Simulation summary

We ran r2SCAN+rVV10 on tetragonal Mn4MgTe5 (space group I4/mmm, no. 139) and found that its shear modulus is 15 GPa and its Young's modulus is 37 GPa.
We ran the learned potential PET-MAD, at its own relaxed structure and not DFT's on monoclinic Au2ZnO4 (space group P2/m, no. 10) and found that its volume in a learned potential, at its own relaxed structure is 13.89 Å³ per atom, its formation energy in a learned potential, at its own relaxed structures is -0.517 eV per atom and its energy above rivals in a learned potential, at its own relaxed structures is 81 meV per atom.